DFT results

When MoW2O9 [P-3m1] is calculated with CHGNet 0.3.0 (machine-learned potential), the elastic constant C44 is 149.1 GPa, the Poisson's ratio (Hill average) is 0.298, the longitudinal speed of sound in a polycrystal is 7.255 km/s, the transverse speed of sound in a polycrystal is 3.888 km/s and the elastic Debye temperature is 531.9 K.
When TiVHfN3 [P3m1] is calculated with PET-OMat-S (machine-learned potential), the elastic constant C44 is 169.8 GPa, the Poisson's ratio (Hill average) is 0.258, the longitudinal speed of sound in a polycrystal is 6.944 km/s, the transverse speed of sound in a polycrystal is 3.965 km/s and the elastic Debye temperature is 606.4 K.
When Co2AgCu2 [R-3m] is calculated with MACE-MPA-0 (machine-learned potential), the elastic constant C44 is 37.19 GPa, the Poisson's ratio (Hill average) is 0.335, the longitudinal speed of sound in a polycrystal is 4.621 km/s, the transverse speed of sound in a polycrystal is 2.300 km/s and the elastic Debye temperature is 327.2 K.
We ran SevenNet-l3i5 (machine-learned potential) on NiCoRuSi6 [P3m1] and found that its elastic constant C44 is 34.09 GPa, its Poisson's ratio (Hill average) is 0.437, its longitudinal speed of sound in a polycrystal is 6.101 km/s, its transverse speed of sound in a polycrystal is 2.046 km/s and its elastic Debye temperature is 289.9 K.
We ran SevenNet-0 (machine-learned potential) on ordered Hg0.5Zn0.5Se [P3m1] and found that its elastic constant C44 is 12.56 GPa, its Poisson's ratio (Hill average) is 0.362, its longitudinal speed of sound in a polycrystal is 3.184 km/s, its transverse speed of sound in a polycrystal is 1.480 km/s and its elastic Debye temperature is 165.1 K.
We ran GFN1-xTB (tight binding) on CdPb4SeTe4 [R3m] and found that its elastic constant C44 is 35.32 GPa, its Poisson's ratio (Hill average) is 0.358, its longitudinal speed of sound in a polycrystal is 3.475 km/s, its transverse speed of sound in a polycrystal is 1.633 km/s and its elastic Debye temperature is 177.9 K.
We ran PET-OMAD-S (machine-learned potential) on Cd4CCl4 [I4/mmm] and found that its elastic constant C44 is 29.31 GPa and its Poisson's ratio (Hill average) is 0.406.
When ordered Sn0.8125Si0.1875 [P3m1] is calculated with MACE-MPA-0 (machine-learned potential), the elastic constant C44 is 10.55 GPa.